Computed values

When a Pbcn Hf0.5Zr0.5O2 (011) slab in vacuum (8 cation layers) (indexed on a 4.9 × 5.7 × 5.2 Å cell, Hf and Zr in alternate planes, with 2 H2O taken up on each face per 38 Å² cell) is calculated with r2SCAN+rVV10 (remark: not checked against measurements; it may have no barrier to the lower form; sensitive to the arrangement of H; only metastable), the average cation Bader charge in cation layer 7 (counted from the surface with the higher vacuum level) is 2.67 e and the average cation Bader charge in cation layer 8 (counted from the surface with the higher vacuum level) is 2.66 e.